DFT results

| Formula | Symmetry | Case | Functional | Remark | Result |
|---|---|---|---|---|---|
| β-trisilicon tetranitride | - | complex formed by Si-site Al and a Si antisite on the N site, on the N site with 3 Si neighbours at a mean 1.73 Å, net spin 1 μB at charge +1 and 0 μB at charge 0 | DD-r2SCAN | one charge is never the lowest (negative U); the pair isn't bound at some charges; such values missed their lab check | structural relaxation energy of the q = +1 state from the atomic positions of the q = 0 state 0.93 eV; Huang–Rhys factor on the q = +1 potential energy surface, starting from the q = 0 structure 20; effective vibrational quantum ħΩ at charge +1 along the generalized coordinate Q between charge states +1 and 0 39 meV; structural relaxation energy of the q = 0 state from the atomic positions of the q = +1 state 1.13 eV; Huang–Rhys factor on the q = 0 potential energy surface, starting from the q = +1 structure 19; effective vibrational quantum ħΩ at charge 0 along the generalized coordinate Q between charge states +1 and 0 53 meV |
| a-InGaZnO (In:Ga:Zn = 5:1:6) | - | O atom (bonded to 1 In and 3 Zn; 2.91 Å from the defect) at an O vacancy with one H 2.7 Å away (charge -1; as H on metal; the missing O was bonded to 1 In and 3 Zn; the metals nearest to the vacant site are Zn at 1.6 Å, Zn at 1.8 Å, In at 2.0 Å, Zn at 2.2 Å and Zn at 3.1 Å) | DFT (r2SCAN) | such values missed their lab check; a learned potential made the glass; it may ionize in a larger cell; metals trap two of the electrons, and in HSE06 such forms are almost never as stable as charge +1 | electric quadrupole coupling constant C_Q of the O-17 nucleus 2.65 MHz; electric-field-gradient (EFG) asymmetry η 0.57 |
| lanthanum- and hydrogen-doped Hf0.5Zr0.5O2 in the nonpolar Pbcn o-phase (6.25% of cation sites and 3.12% of anion sites, respectively) | - | stress-free, one quasi-random Hf15Zr15La2O62H2 cell | HSE06 on r2SCAN+rVV10 geometries | not checked against measurements | highest occupied level relative to that of the polar Pca2_1 phase, aligned at the anions -0.19 eV; conduction band minimum relative to that of the polar Pca21 phase (aligned at the anions) 0.12 eV |
| decomposition of chemisorbed or physisorbed SiH2Cl to surface-bound SiHCl and H on Si/Ti-terminated Ti5Si3(0001) | - | - | r2SCAN+rVV10//rev-vdW-DF2 | the same calculation in rev-vdW-DF2 missed its lab check; run without spin, with rev-vdW-DF2's change with spin added; the program warned about an electronic state | forward activation barrier from the adsorbed reactant 0.53 eV |
| substitutional carbon (C_O) near the interface in an amorphous Al2O3-on-In3GaZn2O8 stack, both layers amorphous | - | 0.3 Å into the amorphous Al2O3 from interface 1 | DFT (r2SCAN) | one site in one model; one charge is only metastable; includes a wider rearrangement of the stack; an unsure charge correction; the same calculation in HSE06 missed its lab check | (+6/+4) charge transition level above the a-In3GaZn2O8 VBM 1.74 eV |
| copper (Cu) | Fm-3m, no. 225 | (100) cleavage with Ni replacing Cu atoms at the fracture plane, 3.92 Ni per nm² or 1 per 4 primitive cells of the plane, neutral cell, cut between atomic planes 1.79 Å apart | DFT (r2SCAN) | not checked against measurements | relaxed work of separation W_sep (both surfaces combined) 3.72 J/m2 |
| Mo3Si | Pm-3n | Ni migration by the vacancy mechanism, on Mo's site, paired with a vacancy of Mo | DFT (r2SCAN) | - | Bader charge on Ni at the saddle point -0.53 e; m_Ni at the TS 0 μ_B; relaxation volume ΔV_rel at the transition state -7.2 Å³; shortest Ni-Si interatomic distance at the saddle point 2.37 Å; shortest Ni-Mo interatomic distance at the saddle point 2.45 Å |
| gallium monoarsenide (GaAs) | F-43m, no. 216 | interstitial O atom at the As-type core of a perfect 60-degree dislocation, Burgers vector 1/2⟨110⟩, line along ⟨110⟩, glide plane (111), core structure: glide set, with a 5/7 ring and a single period, one defect per 16.0 Å of line | DFT (r2SCAN) | this method missed its lab check in Si | binding energy to the dislocation (positive = attractive) at a Fermi level 0.16 eV above the VBM 1.62 eV; binding energy to the dislocation (positive = attractive) at a Fermi level 0.72 eV above the VBM 1.06 eV |
| out-diffusion of B at the γ-TiAl(110) surface terminated by Al | - | indices of the four-atom cell, 1.5 B atoms/nm², from its most stable site 2.15 to 5 Å deep to that up to 2.15 Å deep | r2SCAN+rVV10 on rescaled rev-vdW-DF2 geometries | not checked against measurements; the slab may have a lower magnetic state; a whole plane shifted sideways, so it may depend on the slab's size | overall activation barrier Ea (not ZPE-corrected) 2.15 eV |
| Si(100)-(2×1):H with one H bonded to each Si of every dimer | - | band of the rock of CH2 bonded to C and N (mixed with the rock of CH3 bonded to C; 6 modes per cell) at the reacting site after the step Si-H* + Hf(NEt2)4 → Si-Hf(NEt2)3* + HNEt2, 1.2 nm² cell | DFT (PBEsol) | the product may have lower forms | intensity-weighted average harmonic wavenumber 759 cm-1 |
| a-In-Ga-O (cation ratio In:Ga = 2:1) | - | Ga atom (bonded to 4 O at 1.83 to 1.93 Å), defect-free, quenched sample 6 | HSE06 on r2SCAN geometries | such values missed their lab check; a learned potential made the glass | C_Q (e²qQ/h) of ⁷¹Ga 28.3 MHz |
| otherwise H-terminated Ge(110) | - | reaction Ga(C2H5)3(g) → Ga(C2H5)2* + C2H5* (dissociative adsorption) at two bonded surface atoms (bare Ge and bare Ge), 1.36 nm² cell | HSE06-D3(BJ)//r2SCAN+rVV10 with a ωB97M-V cluster correction | r2SCAN+rVV10 missed its lab check on barriers; a lower path may exist | Ea from the adsorbed state 0.25 eV; transition state energy with respect to the isolated reactants -0.60 eV; reverse barrier 1.70 eV; max(Ej − Ei) over all states i and later states j of the reaction path 0.25 eV |
| a free-standing (100) film of 6 cation layers cut from β (C2/m) Ga2O3 | - | indexed on a 12.2 × 3.0 × 5.8 Å cell, 2×1 cell, bare, doped with 1 Sn for Ga and 1 N for O per 35 Å² cell, dopants in the outermost cation layer | LDA on r2SCAN+rVV10 geometries | not checked against measurements | solution energy (taking up rutile SnO2 and NH3 and giving off β-Ga2O3 and H2O) 1.808 eV per Sn; E_vac offset change vs. undoped film (dopant-side face − far face) 0.06 eV |
| interstitial oxygen near the interface between amorphous HfO2 and the underlying amorphous In2O3 | - | 6.9 Å into the amorphous In2O3 from interface 1, bonded to 2 O at charge +2, bonded to 4 In at charge -2 | hybrid DFT (HSE06) | one site in one model; a metastable level; the glass itself may hold the carrier; its depth differs with its charge; this method missed its lab check; includes rebonding | mass-weighted displacement ΔQ between charge states +2 and +1 12.9 amu^½ Å |
| monoclinic HfO2 | P21/c | Ba on Hf's site next to a vacancy of O, on the O site with 3 Hf neighbours at a mean 2.08 Å, net spin 0 μB at charge 0 and 1 μB at charge -1 | DD-r2SCAN | such barriers missed their lab check, and real ones can be far lower | electron capture barrier Eb (classical, CCD, initial charge state q = 0) 0.00 eV; electron capture barrier from Marcus theory (initial charge state 0) 0.00 eV |
| tantalum heminitride (Ta2N) | P-3m1, no. 164 | freestanding 1.24-nm-thick (10-10)-oriented thin film, 14 atomic layers, both faces Ta-terminated and cut 0.89 Å above the next Ta layer, 300 K, current along [1-210] | DFT (r2SCAN) | not checked against measurements; magnetic here, unlike the bulk, perhaps spuriously; functionals differ widely on its moments | conductance per unit width in the ballistic limit (Fermi energy shifted by -0.2 eV) 7.77 G₀/nm; conductance per unit width in the ballistic limit (Fermi energy shifted by -0.1 eV) 7.95 G₀/nm; conductance per unit width in the ballistic limit (Fermi energy shifted by +0.1 eV) 9.24 G₀/nm; conductance per unit width in the ballistic limit (Fermi energy shifted by +0.2 eV) 9.75 G₀/nm |
| a-InGaZnO (In:Ga:Zn = 3:2:1) | - | O atom (bonded to 2 In and 2 Ga at 1.88 to 2.45 Å), defect-free, quenched sample 4 | DFT (r2SCAN) | such values missed their lab check; a learned potential made the glass | electric quadrupole coupling constant C_Q of the O-17 nucleus 2.63 MHz; electric-field-gradient (EFG) asymmetry η 0.39 |
| hafnium disilicide (HfSi2) | Cmcm, no. 63 | oxygen displaced off-center from the silicon lattice site, the 4c Si site whose nearest neighbor is Si at 2.39 Å | DFT (r2SCAN) | not checked against measurements | E_f − E_f,min for O sites, Si-rich limit bounded by zero native defect formation energy 0.57 eV |
| OsAl | Pm-3m | Li migration by the vacancy mechanism, on Os's site, paired with a vacancy of Os | DFT (r2SCAN) | not checked against measurements | solute–vacancy binding energy (positive = attractive) 0.33 eV |
| amorphous In-Ga-Zn oxide (In:Ga:Zn = 2:1:2) | - | O atom (bonded to 1 In and 2 Zn; 3.88 Å from the defect) at an O vacancy holding two H (charge 0; as two H on metals; the missing O was bonded to 2 In and 1 Zn; nearest metals Zn at 2.0 Å, In at 2.1 Å, Zn at 2.9 Å, In at 3.1 Å and Zn at 3.4 Å) | LAK on r2SCAN geometries | such values missed their lab check; a learned potential made the glass; includes a lasting rearrangement of the glass | electric quadrupole coupling constant C_Q of the O-17 nucleus 4.34 MHz |
| gaseous GaC6H13O3 in the saturated vapor over solid Ga2(C4H7O3)2(Me)4 (C4H7O3 has SMILES COC(=O)C(C)[O-]) | - | molecular crystal, space group P21, 2 formula units per primitive cell | PBE0-D4//rev-vdW-DF2 | the same calculation in rev-vdW-DF2 missed its lab check on differences between like compounds; melting and decomposition are ignored; this method overstates metal-organics' vapor pressures, on average over tenfold | mole fraction at the temperature giving a vapor pressure of 1 Torr 0.0052 |
| titanium trialuminide (Al3Ti) | I4/mmm, no. 139 | random substitution of aluminum by titanium, D022 structure, 6.2 per 100 lattice sites, or 8% of the Al sites, begun with parallel moments | DFT (PBEsol) | relaxed without spin | crystallographic density Dx 3.54 g cm⁻³; volume dilatation referred to a perfect lattice of as many sites (uncertain by no less than 0.5 percentage points) 1.0 % |
| RhF6 adsorbed on B-precovered Rh(111) with 23.8 B atoms per nm² | - | 1.01 nm² cell | RPBE//rev-vdW-DF2 | the same calculation in rev-vdW-DF2 missed its lab check on clean surfaces; the surface itself rearranges; the layer rearranges into a lower form than its reference; an adsorbed state may be short-lived; the layer has a lower arrangement that the search missed | adsorption energy ΔE_ads (exothermic negative) -6.53 eV |
| titanium on Si sites in the tetragonal MoSi2(110) / Ta-terminated WC-type TaN(0001) coincidence interface | - | substituting for Si 1.0 Å from the interface plane, one solute atom per 0.71 nm², matched at 4:9 surface cells, rotated by 0.1°, TaN strained by 2.8% and 2.5% | DFT (r2SCAN) | not checked against measurements; an idealized interface, with no sites tried inside the TaN | energy change on moving the solute from a substitutional site in bulk MoSi2 to the segregation site -1.03 eV |
| Bi/Na-substituted BaZrO3 in the perovskite structure (1 Ba-site Bi and 1 Ba-site Na per 8 f.u.) | - | lowest arrangement found, stress-free, space group Pm, pseudocubic axes a ≤ b ≤ c | PBEsol on r2SCAN+rVV10 geometries | not checked against measurements | average BEC of Bi along a 4.69 e; ⟨Z*bb⟩ of Bi 3.75 e; average c-axis Born charge of bismuth 3.79 e; average BEC of Zr along a 6.08 e; ⟨Z*bb⟩ of Zr 5.93 e; average c-axis Born charge of zirconium 5.92 e |
| V_As + H near the Al2O3/In0.5Ga0.5As(001) interface with cation termination | - | 2.0 Å into the In0.5Ga0.5As from interface 1, the upper cation-terminated (001) face of In0.5Ga0.5As against Al2O3 | HISS | one site in one model; one charge is only metastable; the passivant doesn't stay bonded at the defect; includes a wider rearrangement of the stack; the same calculation in HSE06 missed its lab check | Et − Ev (0/-1), In0.5Ga0.5As 2.11 eV; Et − Ev (0/-2), In0.5Ga0.5As 1.43 eV |
| a-Ga-Zn-O (cation ratio Ga:Zn = 2:1) | - | O atom (bonded to 2 Ga and 1 Zn; 2.87 Å from the defect) at an O vacancy with one H 2.5 Å away (charge -1; as H on metal; the missing O was bonded to 2 Ga and 2 Zn; the metals nearest to the vacant site are Zn at 1.6 Å, Ga at 2.1 Å, Ga at 2.2 Å, Zn at 2.4 Å and Ga at 3.6 Å) | HSE06 on r2SCAN geometries | such values missed their lab check; a learned potential made the glass; metals trap two of the electrons | electric quadrupole coupling constant C_Q of the O-17 nucleus 4.25 MHz |
| gas-phase formation of Ru(SiCl3)F4 and HF from RuF5 and SiHCl3 by silylation | - | - | transition-state theory with Eckart tunneling on ωB97M-V//ωB97X-D3(BJ) | not checked against measurements; a far lower saddle may exist | log10 of the high-pressure-limit rate constant (cm³ molecule⁻¹ s⁻¹) at 100 °C -24.6; log10 of the high-pressure-limit rate constant (cm³ molecule⁻¹ s⁻¹) at 200 °C -22.7; log10 of the high-pressure-limit rate constant (cm³ molecule⁻¹ s⁻¹) at 300 °C -21.3; log10 of the high-pressure-limit rate constant (cm³ molecule⁻¹ s⁻¹) at 400 °C -20.3 |
| nitrogen ingress at the Co/Si-terminated (100) face of CoSi | - | the most weakly bound atom of an adsorbed layer of 5.1 N atoms/nm² (4 per cell), with the others left on the surface, from its most stable site up to 2.15 Å deep to that 2.15 to 4.3 Å deep | RPBE + harmonic transition-state theory on rescaled rev-vdW-DF2 geometries and vibrations | not checked against measurements; magnetic, but relaxed without spin; the saddle leads to a state with another adatom moved | log10 k (k in s⁻¹) at 200 °C -13.7; log10 k (k in s⁻¹) at 300 °C -9.0; log10 k (k in s⁻¹) at 400 °C -5.7 |
| Sc2Al | P63/mmc, no. 194 | random substitution of scandium by aluminum, 5.9 per 100 lattice sites, or 9% of the Sc sites | DFT (PBEsol) | - | minimum Al–Al nearest-neighbor distance 2.59 Å; minimum interatomic distance r_min for Al-Sc pairs 2.73 Å; minimum Sc–Sc nearest-neighbor distance 2.96 Å |
| a-InGaZnO (In:Ga:Zn = 3:1:1) | - | In atom (with a share of the trapped electrons; neighbours O at 2.09, 2.14 and 2.15 Å; nearest metal In at 2.89 Å; 2.1 Å from the defect) at an O vacancy holding one H (charge -1; as H on metal; the missing O was bonded to 4 In; nearest metals In at 2.1 Å, In at 2.1 Å, In at 2.5 Å, In at 2.6 Å and In at 2.8 Å) | DFT (r2SCAN) | not checked against measurements; a learned potential made the glass; it may ionize in a larger cell; metals trap two of the electrons, and in HSE06 such forms are almost never as stable as charge +1; without the cell's charged background, about 0.2 eV higher per unit of positive charge; with the core hole its sign may differ | initial-state In 1s binding energy relative to the average for indium in the defect-free film -0.22 eV; In 1s binding energy shift in the initial-state approximation, relative to the same atom without the defect 0.22 eV |
| amorphous form of Ga2O3 | - | O atom (bonded to 3 Ga; 2.96 Å from the defect) at an O vacancy holding one H (charge +1; as H on metal; the missing O was bonded to 3 Ga; nearest metals Ga at 1.7 Å, Ga at 1.9 Å, Ga at 2.3 Å, Ga at 3.0 Å and Ga at 3.7 Å) | DFT (r2SCAN) | such values missed their lab check; a learned potential made the glass | electric quadrupole coupling constant C_Q of the O-17 nucleus 6.34 MHz; electric-field-gradient (EFG) asymmetry η 0.32 |